Simulation summary

DFT (r2SCAN) gives a (110) slab of cobalt gallium boride Co21Ga2B6 (space group Fm-3m, cubic) a specific surface energy of 2.49 J/m2.
r2SCAN+rVV10 gives a (041) slab of Pt3CuAg5 intermetallic (space group Cmcm, orthorhombic) a specific surface energy of 1.55 J/m2.
DFT (r2SCAN) gives a (121) slab of beryllium indium oxide BeIn2O4 (space group Pnma, orthorhombic) a specific surface energy of 1.44 J/m2.
DFT (r2SCAN) predicts that the (11-1) surface of Sr4Zn2TaSbO10F2 (space group Cm) has a specific surface energy of 1.03 J/m2.
DFT (r2SCAN) predicts that a (103) slab of NbPtAl intermetallic (space group Imma, orthorhombic) has a specific surface energy of 2.29 J/m2.
DFT (r2SCAN) gives a (001) slab of iron nickel phosphide FeNiP6 (space group C2/m, monoclinic) (without spin polarization) a specific surface energy of 1.31 J/m2.
DFT (r2SCAN) gives B2 Mn4 Ru1 Si1(103) (space group I4/mcm, tetragonal) a specific surface energy of 2.24 J/m2.
DFT (r2SCAN) predicts that a (121) slab of TiFeCo intermetallic (space group Imma, orthorhombic) has a specific surface energy of 2.50 J/m2.
DFT (r2SCAN) predicts that a (110) slab of calcium titanium technetium oxide Ca8Ti7TcO24 (space group P-1, triclinic) has a specific surface energy of 1.29 J/m2.
DFT (PBEsol) predicts that rock-salt ScO(100) has a specific surface energy of 1.08 J/m2.
DFT (r2SCAN) gives a (114) slab of RhZnAl2 intermetallic (space group I4/mmm, tetragonal) (remark: perhaps lowered by a distortion) a specific surface energy of 0.91 J/m2.
DFT (r2SCAN) gives H1 Mg16 Na1 Te31 Zn15(11-1) (space group Cm, monoclinic) a specific surface energy of 0.31 J/m2.
DFT (r2SCAN) gives a (310) slab of Hf4ReOs3 intermetallic (space group Im-3m, cubic) a specific surface energy of 3.27 J/m2.
r2SCAN+rVV10 predicts that a (010) slab of strontium tin sulfide Sr3SnS4 (space group Pmmm, orthorhombic) has a specific surface energy of 0.52 J/m2.
DFT (PBEsol) predicts that the (100) surface of Ti2ReN4 (space group P4/nmm) has a specific surface energy of 1.30 J/m2.
DFT (r2SCAN) gives a (210) slab of hafnium nickel arsenide HfNi4As2 (space group P4_2/mnm, tetragonal) (without spin polarization) a specific surface energy of 1.60 J/m2.
r2SCAN+rVV10 predicts that Al1 In2 Li3 S10 Zn4(32-2) (space group P1, triclinic) has a specific surface energy of 0.73 J/m2.
DFT (r2SCAN) gives the (113) surface of Mg3Pd13Si2 (space group P4/mmm) a specific surface energy of 1.53 J/m2.
DFT (r2SCAN) gives C1 Ge7 In8 O28(001) (space group Cm, monoclinic) a specific surface energy of 1.14 J/m2.
DFT (r2SCAN) predicts that the (100) surface of Sc2Ta3Ge4 (space group Pnma) has a specific surface energy of 1.99 J/m2.
DFT (r2SCAN) gives C1 O32 Sc7 Ti1 V7(010) (space group Fmm2, orthorhombic) a specific surface energy of 0.66 J/m2.
DFT (r2SCAN) predicts that a (010) slab of lead hafnium oxide PbHf3O8 (space group P2, monoclinic) has a specific surface energy of 1.22 J/m2.
r2SCAN+rVV10 gives Ba1 K1 O6 Pd1 Ta1(10-11) (space group P6_3mc, hexagonal) (remark: may be polar) a specific surface energy of 1.47 J/m2.
DFT (PBEsol) predicts that a (110) slab of La4NiBi2 intermetallic (space group I-42d, tetragonal) (without spin polarization) has a specific surface energy of 0.88 J/m2.
DFT (r2SCAN) gives a (100) slab of Sc4Ru2ZnGa intermetallic (space group P4/mmm, tetragonal) a specific surface energy of 1.56 J/m2.
DFT (r2SCAN) gives Ag1 Ba3 Cd1 F3 S3(001) (space group Pmm2, orthorhombic) a specific surface energy of 0.51 J/m2.
r2SCAN+U predicts that Cr1 Mn2 O6 Sb1(10-1) (space group P-1, triclinic) has a specific surface energy of 0.78 J/m2.
r2SCAN+rVV10 predicts that a (01-12) slab of lithium tin telluride LiSn2Te3 (space group P-3m1, trigonal) has a specific surface energy of 0.35 J/m2.
DFT (r2SCAN) predicts that a (211) slab of lanthanum aluminum oxide LaAlO3 (space group Imma, orthorhombic) has a specific surface energy of 1.64 J/m2.
DFT (r2SCAN) predicts that a (10-12) slab of tantalum nitride Ta9N4 (space group R-3m, rhombohedral) has a specific surface energy of 2.93 J/m2.
r2SCAN+rVV10 predicts that As1 B2 P1(110) (space group I-42d, tetragonal) has a specific surface energy of 2.04 J/m2.
r2SCAN+rVV10 predicts that B1 I1 S1(120) (space group Pca2_1, orthorhombic) has a specific surface energy of 0.19 J/m2.